Calculated properties

Crystal & Space group & Functional & Result \\
\hline
MnZn$_{2}$ & P6/mmm & r²SCAN & mean Mn Bader volume 13.2 Å³; mean Zn Bader volume 14.9 Å³ \\
C8H8ClNO & Cc & r2SCAN+rVV10 & mean C Bader volume 10.0 Å³; mean H Bader volume 6.0 Å³; mean O Bader volume 16.7 Å³; mean N Bader volume 13.2 Å³; mean Cl Bader volume 30.9 Å³ \\
BaLa$_{4}$Cr$_{4}$TiO$_{15}$ & C2/c & r2SCAN+U & mean Ba Bader volume 19.9 Å³; mean La Bader volume 17.4 Å³; mean Cr Bader volume 7.3 Å³; mean Ti Bader volume 6.7 Å³; mean O Bader volume 11.5 Å³ \\
CaLaPd$_{6}$ & P$\bar{6}$m2 & r²SCAN & mean Ca Bader volume 11.9 Å³; mean La Bader volume 18.3 Å³; mean Pd Bader volume 19.0 Å³ \\
Rb$_{2}$CaZnF$_{6}$ & Fm$\bar{3}$m & r²SCAN & mean Rb Bader volume 23.7 Å³; mean Ca Bader volume 11.2 Å³; mean Zn Bader volume 8.5 Å³; mean F Bader volume 14.8 Å³ \\
Ti$_{4}$CrRu$_{3}$ & P4/mmm & r²SCAN & mean Ti Bader volume 9.6 Å³; mean Cr Bader volume 16.9 Å³; mean Ru Bader volume 20.0 Å³ \\
NaLiSnO3 & C2/m & r²SCAN & mean Na Bader volume 7.5 Å³; mean Li Bader volume 3.3 Å³; mean Sn Bader volume 10.0 Å³; mean O Bader volume 15.1 Å³ \\
Pd$_{5}$Ge & Cmmm & r²SCAN & mean Pd Bader volume 15.2 Å³; mean Ge Bader volume 13.1 Å³ \\
Pd$_{2}$Au$_{5}$In & Pbam & r²SCAN & mean Pd Bader volume 16.0 Å³; mean Au Bader volume 18.1 Å³; mean In Bader volume 14.6 Å³ \\
AuRuF6 & C2/m & r2SCAN+rVV10 & mean Au Bader volume 20.8 Å³; mean Ru Bader volume 9.5 Å³; mean F Bader volume 12.9 Å³ \\
NbNiGe & Pnma & r²SCAN & mean Nb Bader volume 14.3 Å³; mean Ni Bader volume 12.5 Å³; mean Ge Bader volume 15.6 Å³ \\
OsOBr$_{2}$ & Immm & r2SCAN+rVV10 & mean Os Bader volume 14.4 Å³; mean O Bader volume 12.4 Å³; mean Br Bader volume 28.1 Å³ \\
TaNi$_{5}$Pt$_{6}$ & Cmmm & r²SCAN & mean Ta Bader volume 11.3 Å³; mean Ni Bader volume 10.3 Å³; mean Pt Bader volume 16.7 Å³ \\
Ba2SrGaO & P4/mmm & r2SCAN+rVV10 & mean Ba Bader volume 29.8 Å³; mean Sr Bader volume 22.1 Å³; mean Ga Bader volume 51.7 Å³; mean O Bader volume 16.1 Å³ \\
La$_{2}$BiO$_{5}$ & C2 & r²SCAN & mean La Bader volume 19.7 Å³; mean Bi Bader volume 19.3 Å³; mean O Bader volume 15.3 Å³ \\
Mg$_{2}$Zr$_{3}$PdPt$_{2}$Al & Amm2 & r²SCAN & mean Mg Bader volume 6.0 Å³; mean Zr Bader volume 15.4 Å³; mean Pd Bader volume 33.8 Å³; mean Pt Bader volume 32.4 Å³; mean Al Bader volume 9.9 Å³ \\
Ra$_{5}$Po$_{4}$S & Immm & r2SCAN+rVV10 & mean Ra Bader volume 35.2 Å³; mean Po Bader volume 61.4 Å³; mean S Bader volume 45.1 Å³ \\
Hf$_{2}$AgC & Cmcm & r²SCAN & mean Hf Bader volume 14.2 Å³; mean Ag Bader volume 22.5 Å³; mean C Bader volume 13.9 Å³ \\
V$_{2}$Pt$_{9}$In & P4/mmm & r²SCAN & mean V Bader volume 9.1 Å³; mean Pt Bader volume 16.9 Å³; mean In Bader volume 13.0 Å³ \\
Br4 Cl2 Rb2 W1 & #12 & r2SCAN+U+rVV10 & mean Rb Bader volume 28.1 Å³; mean W Bader volume 13.8 Å³; mean Br Bader volume 36.1 Å³; mean Cl Bader volume 30.1 Å³ \\
LaNi$_{4}$In$_{6}$ & I$\bar{4}$2m & r²SCAN & mean La Bader volume 22.7 Å³; mean Ni Bader volume 15.1 Å³; mean In Bader volume 22.1 Å³ \\
Ce$_{3}$O$_{3}$S$_{2}$ & Pnma & r²SCAN & mean Ce Bader volume 17.7 Å³; mean O Bader volume 13.6 Å³; mean S Bader volume 26.9 Å³ \\
Tl$_{2}$SnGeI$_{6}$ & P4mm & r2SCAN+rVV10 & mean Tl Bader volume 40.0 Å³; mean Sn Bader volume 23.4 Å³; mean Ge Bader volume 19.3 Å³; mean I Bader volume 50.0 Å³ \\
YWO$_{4}$Br & C2/m & r²SCAN & mean Y Bader volume 12.8 Å³; mean W Bader volume 11.3 Å³; mean O Bader volume 16.3 Å³; mean Br Bader volume 35.7 Å³ \\